## Ni3(AsO4)2 in Cmce
a search for hops corrected in HSE06 (with a learned potential, which alone relaxed some or all structures) results
migration barrier for interstitial Cu along the easiest path, by HSE06: 0.994 eV

## hexagonal perovskite BaNiO3, ion: Cu, by: interstitial, directions: 1
a search for hops corrected in HSE06 (with a learned potential, which alone relaxed some or all structures) results
migration barrier for interstitial Cu along the easiest path, by HSE06: 0.957 eV

## BiInO3 in Pna21
a search for hops corrected in HSE06 (with a learned potential, which alone relaxed some or all structures) results
migration barrier for interstitial Cu along the easiest path, by HSE06: 0.877 eV

## lead titanium oxide (Pb2Ti3O8) in C2/m, #12
a search for hops corrected in HSE06 (with a learned potential, which alone relaxed some or all structures) results
migration barrier for interstitial Cu along the easiest path, by HSE06: 0.941 eV

## MgAl2SiN4 in I-42m, #121
a search for hops corrected in HSE06 (with a learned potential, which alone relaxed some or all structures) results
migration barrier for interstitial Cu along the easiest path, by HSE06: 1.195 eV

## beta-cristobalite SiO2 in Fd-3m, #227
a search for hops corrected in HSE06 (with a learned potential, which alone relaxed some or all structures) results
migration barrier for interstitial Cu along the easiest path, by HSE06: 0.489 eV

## Ruddlesden-Popper Sr2TiO4 in I4/mmm
HSE06 (on a learned potential's structures, which DFT didn't relax again where its forces were small, with any size correction from that potential's own relaxations, and in HSE06's lattice) results
remark: here with no correction for the supercell's size
migration barrier for interstitial Cu along the easiest path, by HSE06: 0.507 eV

## lanthanum iron oxide (La3FeO6) in Cmc21, #36, ion: Cu, by: interstitial, directions: 1
a search for hops corrected in HSE06 (with a learned potential, which alone relaxed some or all structures) results
migration barrier for interstitial Cu along the easiest path, by HSE06: 0.23 eV

## strontium indium rhenium oxide (SrInReO6) in P-31c, #163, ion: Cu, by: interstitial, directions: 1
a search for hops corrected in HSE06 (with a learned potential, which alone relaxed some or all structures) results
migration barrier for interstitial Cu along the easiest path, by HSE06: 0.159 eV

## hematite (Fe2O3)
HSE06 (on a learned potential's structures, which DFT didn't relax again where its forces were small, with any size correction from that potential's own relaxations, and in HSE06's lattice) results
migration barrier for interstitial Cu along the easiest path, by HSE06: 1.775 eV